HSE06 on r2SCAN geometries gives an O atom (bonded to 2 Ga and 1 Zn; to 3 Ga and 1 Zn without the defect; 2.50 Å from the defect) at an O vacancy (charge 0; the missing O was bonded to 1 In, 1 Ga and 2 Zn; nearest metals In at 1.6 Å, Zn at 1.8 Å, Ga at 2.3 Å, Zn at 2.8 Å and Ga at 3.4 Å) in amorphous InGaZnO4 generated with a cooling rate of 270 K/ps (remark: such values missed their lab check; a learned potential made the glass) a C_Q (e²qQ/h) of ¹⁷O of 3.57 MHz.
r2SCAN+rVV10 gives the band of the torsion of OH bonded to Si (mixed with the motion of the slab's own bonds; skeletal bend at Si bonded to four O; 5 modes per cell) on α-quartz SiO2(10-10) with 7.6 vicinal silanols per nm² (A_cell = 1.3 nm²) (remark: less sure, as it couples to atoms that were held) a proportion of the band due to the named motion of 46 %.